First-principles data

Within HSEsol, Li2BaBi2 (space group I4/mmm, tetragonal) is found to have a formation energy of -0.81 eV per atom.
Within r2SCAN, AgRhTe4 (space group P21/c, monoclinic) is found to have a volume of 25.5 Å³ per atom.
Experimentally, Al2S3 (P61) has a formation enthalpy of -172.9 kcal/mol (298 K, combustion microbomb calorimetry). Al2S3 (space group Cc, monoclinic) was studied in r2SCAN+rVV10, where its formation energy equals -1.24 eV per atom.
The Li_i defect in AgCuHgSnSe4 (space group I-4, tetragonal) was studied in the study of a defect (r2SCAN, against HSE06's band edges), where its defect's formation energy in mid-gap, under the growth that favours it equals 0.24 eV and its interstitial's formation energy in mid-gap, from its element equals -1.80 eV.
Within r2SCAN, an AgZnGaSe3(101) slab (space group Cc, monoclinic) is found to have a surface energy of 0.38 J/m².
Within r2SCAN, the (110) surface of TiZn8Ge3Si4P16 (space group I-4) is found to have a surface energy of 1.22 J/m².
LiCoMnO4 (space group Imma, orthorhombic) was studied in r2SCAN, where its formation energy equals -1.92 eV per atom.
Within r2SCAN, Sc5ZrN6 (space group C2/m, monoclinic) is found to have a volume of 11.5 Å³ per atom.
Mg2AlO2(BO3) (space group Pbam) (no spin) was studied in r2SCAN, where its density equals 3.41 g/cm³ and its cohesive energy equals 6.04 eV/atom.
Within PBEsol, BiCd2O2(AsO4) (space group Cmc21, orthorhombic) is found to have a volume of 13.9 Å³ per atom.
In experiments on AgGaTe2 (I-42d), the band gap is 1.35 eV (chalcopyrite). AgGaTe2 (space group I-42d, tetragonal) was studied in r2SCAN+rVV10, where its calculated least direct gap equals 0.78 eV.
Within r2SCAN+rVV10, PbBi2NiO6 (space group P21/c) is found to have a density of 9.91 g/cm³, an energy above competing phases of 52 meV/atom and a cohesive energy of 4.21 eV/atom.